Simulation summary

With rev-vdW-DF2, we obtain for the decomposition of adsorbed Ta(HN(CH3)2)(NH) to adsorbed Ta(NH) and HN(CH3)2 on the nitrogen-terminated (10-11) surface of ε-TaN (remark: the barrier may be too low, as DFT didn't follow the whole path; the barrier may be far too high, as the path may not begin at the reactant's lowest pose) a r(Ta···N) of the scissile bond in the transition structure of 2.99 Å, an imaginary frequency of the transition state (magnitude, rigid slab) of 82 cm⁻¹, a net QTAIM charge on the adsorbate in the transition state of 0.54 e and a zero-point energy contribution to the forward activation barrier of -0.04 eV.